Calculated properties

| compound | space group | system | functional | remark | result |
|---|---|---|---|---|---|
| CuAl2-type iron digermanide | - | In-for-Ge substitution, substitution level 1/16 | DFT-HSE06 | doubtful | M_tot per cell 17.59 μB |
| beta1-potassium hexafluorouranate(IV) | - | neutral H interstitial defect, 27-atom supercell | DFT-PBEsol | - | M_tot per cell 7 μB; highest spin moment of any atom 1.896 μB |
| Ca2LuSbO6 | No. 148 | neutral vacancy on the Ca sublattice, 40-atom supercell | r2SCAN+D3(BJ)-ATM | - | M_tot per cell 2 μB; highest spin moment of any atom 0.270 μB |
| cadmium aluminum bismuth oxide Cd2AlBiO6 | No. 146 | neutral vacancy on the Bi sublattice, 40-atom supercell | r2SCAN+D3(BJ)-ATM | - | M_tot per cell 5 μB; highest spin moment of any atom 0.674 μB |
| WMo3S4Te4 | No. 187 | Bi-for-S substitution (next to 3 Mo), substitution level 1/16 | DFT (LDA) | doubtful | M_tot per cell 0.145 μB; highest spin moment of any atom 0.027 μB |
| zirconium niobium oxide ZrNb3O6 | No. 148 | Hf-for-Nb substitution, substitution level 1/12 | DFT-PBEsol | - | M_tot per cell 1 μB; highest spin moment of any atom 0.104 μB |
| rhombohedral BFO | - | Mo-for-Fe substitution, substitution level 1/6 | DFT-r2SCAN | - | M_tot per cell 2 μB; highest spin moment of any atom 3.898 μB |
| KMnCl3 | P21/m | neutral K vacancy, 30-atom cell | DFT-r2SCAN | not the ground state | M_tot per cell 29 μB; highest spin moment of any atom 4.384 μB |
| Ga4Al3N3P4 | No. 8 | neutral vacancy on the Al sublattice (next to 1 N), 42-atom supercell | DFT-r2SCAN | doubtful | M_tot per cell 0.156 μB; highest spin moment of any atom 0.032 μB |
| Co-Ni-Cu compound Co6Ni7Cu | No. 156 | Ag-for-Ni substitution (site 6 of 7), 14.3% Ag doping | AM05 | doubtful | M_tot per cell 13.48 μB |
| cesium gallium selenide CsGaSe2 | No. 15 | As-for-Se substitution, substitution level 1/16 | DFT-PBEsol | - | M_tot per cell 1 μB; highest spin moment of any atom 0.387 μB |
| IrAg2Zn5 | C2/m | Fe substituting for Ir, 1 in 4 | DFT-HSE06 | doubtful | M_tot per cell 2.496 μB |
| lithium chromium sulfide LiCrS2 | No. 12 | neutral vacancy on the Li sublattice, 32-atom supercell | DFT-PBEsol | doubtful | M_tot per cell 0.000 μB; highest spin moment of any atom 2.494 μB |
| delafossite silver indium oxide | - | Re-for-In substitution, substitution level 1/7 | DFT-PBEsol | doubtful: the moment doesn't fit the electron count, so bands are partly filled on this k-mesh | M_tot per cell 2.96 μB; highest spin moment of any atom 1.578 μB |
| Zn2SiO4 (zinc orthosilicate) | No. 122 | Rh-for-Si substitution, substitution level 1/6 | DFT-PBEsol | - | M_tot per cell 1 μB; highest spin moment of any atom 0.462 μB |
| SrSnGeO5 | No. 15 | Bi-for-Ge substitution, substitution level 1/4 | r2SCAN+rVV10 | - | M_tot per cell 1 μB; highest spin moment of any atom 0.216 μB |
| ZnSiO3 (zinc metasilicate) | No. 62 | neutral vacancy on the Si sublattice, 40-atom supercell | WC | doubtful: the moment doesn't fit the electron count, so bands are partly filled on this k-mesh | M_tot per cell 2.476 μB; highest spin moment of any atom 0.175 μB |
| titanium gallium aluminum arsenide TiGa6AlAs8 | No. 1 | two dopants in close proximity | DFT-PBEsol | doubtful | M_tot per cell 0.204 μB; highest spin moment of any atom 0.107 μB; pair interaction energy (negative = attractive) -0.222 eV |
| Sn6SiO8 | No. 216 | Bi-for-Si substitution, substitution level 1/4 | DFT-r2SCAN | doubtful | M_tot per cell 1 μB |
| CaIrO3-type magnesium metagermanate | - | Fe-for-Ge substitution, 25% Fe doping | DFT (LDA) | - | M_tot per cell 2 μB; highest spin moment of any atom 1.572 μB |
| Mg2SiO4 (dimagnesium silicate) | No. 164 | Cr-for-Si substitution, substitution level 1/6 | DFT-PBEsol | - | M_tot per cell 2 μB; highest spin moment of any atom 1.540 μB |
| CsZn2BO3Cl2 | No. 155 | neutral vacancy on the Cs sublattice, 36-atom supercell | DFT-PBEsol | doubtful: the moment doesn't fit the electron count, so bands are partly filled on this k-mesh | M_tot per cell 0.555 μB; highest spin moment of any atom 0.029 μB |
| HgGa2Se3Te | No. 1 | neutral vacancy on the Ga sublattice (site 2 of 2), 35-atom supercell | DFT-r2SCAN | - | M_tot per cell 1 μB; highest spin moment of any atom 0.304 μB |
| RaFeTeO6 | No. 149 | neutral F interstitial defect, 27-atom supercell | SOGGA11 | - | M_tot per cell 7 μB; highest spin moment of any atom 1.876 μB |